hydroxylated (0001) slab of wurtzite ZnO (bridging OH: 5.6 nm⁻²), surface Zn atom (bonded to 3 O, and to C of the adsorbate; 1.0 Å below the adsorbate-free surface's top heavy atom) beside reacted ZnEt2 (split into C2H5Zn (on O) and C2H5 (on Zn)), adsorbate coverage of 0.92 per nm² by r²SCAN ΔSCF on r²SCAN+rVV10 geometries (remark: its lab check passed, but had no case like this; the slab has an unscreened polarization field; the slab's own field lowers the top's lines by roughly 0.2 eV against the substrate's; other products may be lower) -> core-level Zn 2p3/2 binding-energy shift (relative to the substrate's own line) -0.05 eV, initial-state part of the Zn 2p3/2 shift (relative to the substrate's own line) 0.21 eV
TiN(111) with a complete O monolayer at the would-be N positions and 1/3 ML of H bound to O, Zn atom (in C2H5Zn; bonded to C, and to 3 O of the surface) of the adsorbed product of the step O-H* + ZnEt2 → O-ZnEt* + C2H6, adsorbate coverage of 1.08 per nm² by PBEsol ΔSCF on r²SCAN+rVV10 geometries (remark: not checked against measurements; an idealized termination; the product may have lower forms) -> core-level Zn 2p3/2 binding-energy shift (relative to Zn bonded to 2 C in gaseous ZnEt2, after adding the adsorbate-free surface's work function) -2.58 eV
bare zinc-blende ZnS(110), surface Zn atom (bonded to 3 S, and to Cl of the adsorbate; 0.3 Å below the adsorbate-free surface's top heavy atom) beside intact adsorbed HfCl4, adsorbate coverage of 0.82 per nm² by HSE06 ΔSCF on r²SCAN+rVV10 geometries (remark: its lab check passed, but had no case like this) -> core-level Zn 2p3/2 binding-energy shift (relative to the substrate's own line) -0.12 eV
α-cristobalite SiO2 (101) with silanol number αOH = 4.9 nm⁻² (single silanols), Zn atom (in C6H18SbSi2Zn; bonded to Sb, and to O of the surface) of the adsorbed product of the step O-ZnCl* + Sb(SiMe3)3 → O-Zn(Sb(SiMe3)2)* + SiMe3Cl (earlier: ZnCl2 binds at O-H and loses Cl as HCl), adsorbate coverage of 0.61 per nm² by r²SCAN ΔSCF on r²SCAN+rVV10 geometries (remark: not checked against measurements; the product may have lower forms; less sure, as electrons probably drifted into a level that the hole pulls down) -> core-level Zn 2p3/2 binding-energy shift (relative to Zn bonded to 2 Cl in gaseous ZnCl2) -2.86 eV, final-state (screening) part of the Zn 2p3/2 shift (relative to Zn bonded to 2 Cl in gaseous ZnCl2) -1.50 eV
hydroxylated α-Al2O3(0001) surface with 15.3 bridging OH groups per nm², Zn atom (bonded to 3 O of the surface) of the adsorbed product of the step O-H* + O-ZnEt* → (O)2Zn* + C2H6 (earlier: ZnEt2 binds at O-H and loses Et as C2H6), adsorbate coverage of 0.73 per nm² by r²SCAN ΔSCF on r²SCAN+rVV10 geometries (remark: not checked against measurements; the product may have lower forms) -> core-level Zn 2p3/2 binding-energy shift (relative to Zn bonded to 2 C in gaseous ZnEt2) -2.64 eV, initial-state part of the Zn 2p3/2 shift (relative to Zn bonded to 2 C in gaseous ZnEt2) -2.12 eV, final-state (screening) part of the Zn 2p3/2 shift (relative to Zn bonded to 2 C in gaseous ZnEt2) -0.52 eV
(2×2)-O_hcp/Ru(0001) at θ_O = 0.25, Zn atom (in CH3Zn; bonded to C, and to 3 Ru of the surface) of reacted ZnMe2 (split into CH3Zn (on Ru) and CH3 (on Ru)), adsorbate coverage of 0.99 per nm² by RPBE ΔSCF on r²SCAN+rVV10 geometries (remark: not checked against measurements; other products may be lower) -> core-level Zn 2p3/2 binding-energy shift (relative to Zn bonded to 2 C in gaseous ZnMe2, after adding the adsorbate-free surface's work function) -2.45 eV